Simulation summary

Crystal, Space group, System, Theory, Remark, Result
(110) β-YDS surface, C2/m, 10.8 Å film, PBE, -, ionization potential 6.31 eV
TiMoN2, P3m1, "Va_Mo[0] (site 2 of 2), 32-atom cell", r2SCAN+rVV10, -, electronic density of states near the Fermi level (within about 0.4 eV) 0.493 states/eV per atom
hexagonal caesium magnesium chloride, P63/mmc, -, PET-OMAD-S (machine-learned potential), -, average volume per atom 27.6 Å3/atom
Pt3NiAl4, R3, "neutral Ni vacancy, 32-atom cell, from the pure elements", BLYP, doubtful: it includes the strain energy of another functional's geometry, formation energy 0.67 eV
TaNb4VN6, Amm2, -, r2SCAN, -, electronic density of states near the Fermi level (within about 0.4 eV) 0.202 states/eV per atom; ΔH_mix relative to TaNb5N6 (P-62m) and TaV5N6 (P-62m) 16.50 meV atom⁻¹
InP, -, "(110) film, about 8 Å thick, with Sb for the outermost P", BLYP, -, ionization potential 3.87 eV
MoSe2, -, "V substituting for Mo in a sheet, 25% V", SCAN, -, ionization potential 5.60 eV
Sb4STe5, P1, -, PBE+D3(BJ), -, calculated E_gap (HOMO-LUMO) 0.135 eV
LuLaTe6, -, "2D form, under +2.4% of biaxial strain in its plane", PBEsol+SOC, doubtful, electronic density of states near the Fermi level (within about 0.4 eV) 0.329 states/eV per atom
Si3CGe2, P3m1, "neutral C-on-Si antisite (next to 4 Ge), 24-atom cell, from the pure elements", SevenNet-l3i5 (machine-learned potential), -, formation energy 1.02 eV
hcp hafnium metal, -, "Sc_Hf, 1 in 36", PBEsol, -, electronic density of states near the Fermi level (within about 0.4 eV) 0.870 states/eV per atom
(010) ordered NbAs0.5P0.5 surface, Imm2, 8.6 Å film, PBE, -, E_vac − EF 4.55 eV